Crystal, Space group, Case, Functional, Remark, Result
ThNCl, "P4/nmm, #129", "(101) facet, slab thickness = 10.5 Å", PBEsol, -, electron affinity 2.1 eV
Ag2GeS2Te, "Imm2, #44", -, r2SCAN, -, formation energy from the elements -0.2 eV per atom
YLuBiSbO8, "C2, #5", -, HSE06, -, average distance between Bi and its 6 nearest neighbours 2.116 Å; average distance between Sb and its 6 nearest neighbours 2.033 Å
MnRh2Ga, Fm-3m, -, WC, -, calculated E_gap 0.0 eV
Sc5SeS5, "P-1, #2", "(010) facet, slab thickness = 16.4 Å", PET-OMat-S (machine-learned potential), -, surface energy 1.4 J/m^2
V2WSi2, P4/mbm, "(100) surface, 19.3 Å film", LDA, -, E_vac − EF 4.7 eV
tungsten titanium oxide (WTiO4), "P21, #4", "(001) facet, slab thickness = 15.2 Å", r2SCAN-L, -, E_vac − E_VBM 6.0 eV
monoclinic FeAsO4, "P21/c, #14", "Ni substituting for Fe (Ni_Fe), site fraction 1/8", r2SCAN, not the ground state, substitutional energy 2.5 eV
TiSn3S2Se6, -, sheet, SCAN, -, calculated width of the largest electronic gap close to EF 0.344 eV; calculated HOMO-LUMO energy gap ΔEHL 0.344 eV
Pb4F7I, "Cmcm, #63", "neutral I-on-Pb antisite defect (I_Pb) (8-fold site), supercell size: 24 atoms", HSE06, doubtful: the cell's symmetry or starting geometry may have kept it from a lower structure, average outward displacement of the defect's nearest neighbors 0.051 Å; maximum displacement of a host atom from its unrelaxed position 0.089 Å
intermetallic Ti3Rh2Pd, "P4/mmm, #123", "(110) facet, slab thickness = 4.1 Å", PBEsol, -, E_vac − EF 4.2 eV
TaNbMnB4, Imm2, "(010) surface, 6.4 Å film", r2SCAN, doubtful, E_vac − EF 4.7 eV
intermetallic Ti4NbAl5, "Cm, #8", -, HISS, -, N(E) within ~0.4 eV of EF 0.482 states/eV per atom
intermetallic TiW2, "I4/mmm, #139", "(101) facet, slab thickness = 11.9 Å", rev-vdW-DF2, -, E_vac − EF 4.2 eV
ordered PtS0.5SeTe0.5, "P21, #4", "nanosheet, 1 layer thick", rVV10, doubtful, E_vac − E_VBM 5.7 eV
Ba2N2At, "P-1, #2", "Ca substituting for Ba (Ca_Ba), site fraction 1/12", optB88-vdW, doubtful: it includes the strain energy of another functional's geometry, substitutional energy 0.5 eV